First-principles data

the clean (10-10) surface of GaN following HCl adsorption to a coverage of 2.0 molecules/nm² (cell area 0.99 nm²) was studied in HSE06//r2SCAN+rVV10, where its surface-modification-induced change in vacuum level relative to the electrostatic potential at the slab center equals 0.88 eV.

O-doped monolayer MoS2, O substituting for S at 0.7 nm⁻² (cell area 1.40 nm²) was studied in RPBE//r2SCAN+rVV10, where its surface-modification-induced change in vacuum level relative to the electrostatic potential at the slab center equals 0.07 eV.

Within RPBE//r2SCAN+rVV10, an initially adsorbate-free β-Si3N4(0001) surface in a rearranged configuration, with N atoms replaced at an areal density of 4.0 nm⁻², each by 3 F (cell area 1.50 nm²) (remark: a rebuilt layer, which a real surface needn't reach) is found to have a surface-modification-induced change in vacuum level relative to the electrostatic potential at the slab center of 1.07 eV.

initially bare monoclinic ZrO2(-111), after adsorbing 5.3 HCl per nm² (1.33 nm² cell) was studied in HSE06//r2SCAN+rVV10 (remark: a rebuilt layer, which a real surface needn't reach), where its surface-modification-induced change in vacuum level relative to the electrostatic potential at the slab center equals 1.17 eV.

initially bare wurtzite ZnO(10-10), after replacing 0.7 O per nm² by 2 Br each (1.34 nm² cell) was studied in RPBE//r2SCAN+rVV10, where its surface-modification-induced change in vacuum level relative to the electrostatic potential at the slab center equals 0.27 eV.

Within HSE06//r2SCAN+rVV10, initially bare rutile TiO2(110), after adsorbing 5.2 HCl per nm² (1.15 nm² cell) (remark: a rebuilt layer, which a real surface needn't reach; sensitive to the slab's thickness) is found to have a surface-modification-induced change in vacuum level relative to the electrostatic potential at the slab center of 0.49 eV.

Within HSE06//r2SCAN+rVV10, initially bare α-Al2O3(0001), after replacing 2.9 O per nm² by 2 Cl each (1.37 nm² cell) is found to have a surface-modification-induced change in vacuum level relative to the electrostatic potential at the slab center of 2.72 eV.

Within RPBE//r2SCAN+rVV10, the clean (10-10) surface of AlN following HBr adsorption to a coverage of 3.2 molecules/nm² (cell area 0.93 nm²) is found to have a surface-modification-induced change in vacuum level relative to the electrostatic potential at the slab center of 1.08 eV.

Within HSE06//r2SCAN+rVV10, Si(111), with one H on each top Si atom, after replacing 7.8 H per nm² by Cl (1.15 nm² cell) (remark: r2SCAN+rVV10 missed its lab check on level shifts) is found to have a surface-modification-induced change in vacuum level relative to the electrostatic potential at the slab center of 1.19 eV.

Within HSE06//r2SCAN+rVV10, initially bare bixbyite In2O3(111), after replacing 1.7 O per nm² by 2 Br each (1.78 nm² cell) is found to have a surface-modification-induced change in vacuum level relative to the electrostatic potential at the slab center of 0.56 eV.

Within RPBE//r2SCAN+rVV10, InP (110) surface, bare before adsorption, with 8.2 × 10¹⁴ Cl atoms/cm² adsorbed (cell area 1.47 nm²) (remark: a rebuilt layer, which a real surface needn't reach; r2SCAN+rVV10 missed its lab check on level shifts) is found to have a surface-modification-induced change in vacuum level relative to the electrostatic potential at the slab center of 1.57 eV.

Within rev-vdW-DF2//r2SCAN+rVV10, hydroxylated rutile SnO2(110), with 4.7 terminal OH and 4.7 bridging OH per nm², after adsorbing 4.7 HF per nm² (cell area 1.29 nm²) (remark: sensitive to the slab's thickness) is found to have a surface-modification-induced change in vacuum level relative to the electrostatic potential at the slab center of -0.14 eV.

an α-quartz SiO2(0001) slab with 4.9 HCl adsorbed per nm² of its initially bare, Si–O–Si-bridged face (cell area 1.44 nm²) was studied in RPBE//r2SCAN+rVV10 (remark: a rebuilt layer, which a real surface needn't reach), where its surface-modification-induced change in vacuum level relative to the electrostatic potential at the slab center equals -0.58 eV.

initially pristine α-MoO3(010) with HF adsorbed at 0.8 nm⁻² (cell area 1.29 nm²) was studied in r2SCAN+rVV10 (remark: the slab may be too thin), where its surface-modification-induced change in vacuum level relative to the electrostatic potential at the slab center equals -0.02 eV.

Within r2SCAN+rVV10, hydroxylated monoclinic HfO2(001), with 7.6 bridging OH per nm², after replacing 5.7 OH per nm² by Br (1.05 nm² cell) is found to have a surface-modification-induced change in vacuum level relative to the electrostatic potential at the slab center of 1.48 eV.

Within rev-vdW-DF2//r2SCAN+rVV10, the hydroxylated (111) surface of bixbyite Y2O3 with 3.1 bridging OH groups per nm², following adsorption of 2.1 HF per nm² (cell area 1.94 nm²) is found to have a surface-modification-induced change in vacuum level relative to the electrostatic potential at the slab center of -0.58 eV.

Within HSE06//r2SCAN+rVV10, OH-terminated β-Ga2O3(010) (5.8 terminal and 5.8 bridging groups per nm²) after exchange of 5.8 OH groups per nm² for bromine (cell area 1.37 nm²) is found to have a surface-modification-induced change in vacuum level relative to the electrostatic potential at the slab center of 1.14 eV.

Within HSE06//r2SCAN+rVV10, initially bare Si0.5Ge0.5(100), with buckled dimers (p(2×2)), after adsorbing 4.9 HCl per nm² (1.23 nm² cell) (remark: a rebuilt layer, which a real surface needn't reach; one random arrangement of the alloy; r2SCAN+rVV10 missed its lab check on level shifts) is found to have a surface-modification-induced change in vacuum level relative to the electrostatic potential at the slab center of 0.38 eV.

F-substituted 4H-SiC(0001):OH (initially one OH per top-layer Si, 6.1 OH nm⁻² replaced) (cell area 0.98 nm²) was studied in r2SCAN+rVV10 (remark: on the hexagonally stacked one of this polytype's two terraces; the starting surface has a lower form; this method missed its lab check on level shifts), where its surface-modification-induced change in vacuum level relative to the electrostatic potential at the slab center equals 0.87 eV.

Within RPBE//r2SCAN+rVV10, the clean (100) surface of MgO following HCl adsorption to a coverage of 5.7 molecules/nm² (cell area 1.41 nm²) (remark: a rebuilt layer, which a real surface needn't reach) is found to have a surface-modification-induced change in vacuum level relative to the electrostatic potential at the slab center of 2.53 eV.

Within HSE06//r2SCAN+rVV10, Br-covered Ge(100) at 1.6 Br atoms/nm², starting from the clean p(2×2) buckled-dimer surface (cell area 1.28 nm²) (remark: r2SCAN+rVV10 missed its lab check on level shifts) is found to have a surface-modification-induced change in vacuum level relative to the electrostatic potential at the slab center of 0.50 eV.

Within HSE06//r2SCAN+rVV10, pristine a-InGaZnO4 after substitution of S for 1.7 O/nm² (cell area 1.16 nm²) (remark: one patch of a glass that a learned potential made) is found to have a surface-modification-induced change in vacuum level relative to the electrostatic potential at the slab center of 0.10 eV.

Within RPBE//r2SCAN+rVV10, GaAs (110) surface, bare before adsorption, with 4.4 × 10¹⁴ Cl atoms/cm² adsorbed (cell area 1.35 nm²) (remark: a rebuilt layer, which a real surface needn't reach; r2SCAN+rVV10 missed its lab check on level shifts) is found to have a surface-modification-induced change in vacuum level relative to the electrostatic potential at the slab center of 0.86 eV.

OH-bearing a-Ta2O5 + 4.7 HF(ads)/nm² in a rearranged geometry (cell area 1.27 nm²) was studied in rev-vdW-DF2//r2SCAN+rVV10 (remark: a rebuilt layer, which a real surface needn't reach; one patch of a glass that a learned potential made), where its surface-modification-induced change in vacuum level relative to the electrostatic potential at the slab center equals 0.88 eV.